According to r²SCAN on HSE06 geometries, the (Mg_Ga + v_Ga) complex in alpha-gallium nitride (charge -1, spin 3/2, about C1 symmetry, nucleus: N with 3 Ga at 1.93 Å, 3.51 Å from the atom with the most spin) has a C_Q(¹⁴N) of 3.33 MHz and a Voronoi atomic spin population ρ of 0.742 electrons.
According to r²SCAN on HSE06 geometries, a vacancy of B next to a vacancy of N in BN in F-43m (charge +2, spin 1, about C3v symmetry, nucleus: N with 4 B at 1.56 to 1.58 Å, 2.47 Å from the atom with the most spin, mean of 3 alike) has a C_Q(¹⁴N) of 0.17 MHz and a Voronoi atomic spin population ρ of 0.035 electrons.
According to PBEsol on HSE06 geometries, the (C_N + v_N) complex in wurtzite aluminum nitride (charge -1, spin 1/2, about Cs symmetry, nucleus: N with 4 Al at 1.86 to 1.91 Å, 1.9 Å from the atom with the most spin, mean of 2 alike) (remark: the sign means little, as η is near 1) has a C_Q(¹⁴N) of 0.29 MHz.
According to r²SCAN on HSE06 geometries, Cr_Si in β-silicon nitride (charge 0, spin 1, about Cs symmetry, nucleus: N with 2 Si at 1.73 Å and 1 Cr at 1.83 Å, 1.83 Å from the atom with the most spin) has a C_Q(¹⁴N) of -1.49 MHz and a Voronoi atomic spin population ρ of 0.021 electrons.
According to r²SCAN on HSE06 geometries, the (B_Si + v_O) complex in disilicon dinitride oxide in No. 36 (charge 0, spin 1/2, about C1 symmetry, nucleus: N with 3 Si at 1.71 to 1.74 Å, 1.74 Å from the atom with the most spin) has a C_Q(¹⁴N) of -2.13 MHz and a Voronoi atomic spin population ρ of 0.068 electrons.
At the r²SCAN on HSE06 geometries level, the (C_O + N_O) complex in β-gallium oxide in No. 12 (charge 0, spin 1/2, on the O site with 3 Ga at a mean 1.87 Å and the O site with 3 Ga at a mean 1.87 Å, about Cs symmetry, nucleus: N with 1 C at 1.43 Å and 3 Ga at 1.97 to 2.06 Å, part of the defect, 1.43 Å from the atom with the most spin) (remark: this charge is never the stable one; the sign means little, as η is near 1) shows a C_Q(¹⁴N) of -1.85 MHz.
According to r²SCAN on HSE06 geometries, N_i in zincblende silicon carbide (3C polytype, charge 0, spin 1/2, about C2v symmetry, nucleus: N with 1 C at 1.38 Å and 2 Si at 1.70 Å, part of the defect, 1.38 Å from the atom with the most spin) has a C_Q(¹⁴N) of -4.31 MHz and a Voronoi atomic spin population ρ of 0.068 electrons.
According to r²SCAN on HSE06 geometries, the (C_O + N_O) complex in sapphire (alumina) (charge +2, spin 1/2, about C1 symmetry, nucleus: N with 1 C at 1.41 Å and 4 Al at 1.92 to 2.25 Å, part of the defect, 1.41 Å from the atom with the most spin) has a C_Q(¹⁴N) of 2.92 MHz and a Voronoi atomic spin population ρ of 0.133 electrons.